pristine InP(110) surface, etch step *InCl2 + Cl2(g) → *InCl2-Cl + Cl (on 1 P), where Cl is shared with In (Cl2 splitting its Cl-Cl bond; once the site has reacted with 2 Cl2), 1.47 nm² surface cell by r²SCAN+rVV10 (remark: the reference surface relaxed to a lower form; the saddle covers only a later part of the step) → In-Cl distance at the transition state (a bond that the reaction forms) 3.13 Å, Cl-Cl distance at the transition state (a bond that the reaction breaks) 4.42 Å, lower bound on the transition state's imaginary frequency 56 cm-1